First-principles data

Within Boltzmann equation in PET-MAD, on a structure that the potential relaxed and DFT didn't, RbLa2CuTe4 (Cmcm) (temperature: 300) is found to have a mean lattice thermal conductivity at 300 K by the Boltzmann equation in a learned potential of 1.00 W/(m K), a lattice thermal conductivity in its best direction at 300 K by the Boltzmann equation in a learned potential of 1.49 W/(m K), a lattice thermal conductivity in its worst direction at 300 K by the Boltzmann equation in a learned potential of 0.76 W/(m K), a ratio of the best direction's lattice thermal conductivity to the worst's at 300 K by the Boltzmann equation in a learned potential of 1.97, a mean lattice thermal conductivity with one isotope of each element at 300 K by the Boltzmann equation in a learned potential of 1.01 W/(m K) and a mean width of the phonons, as a share of their frequency, at 300 K by the Boltzmann equation in a learned potential of 2.7 %.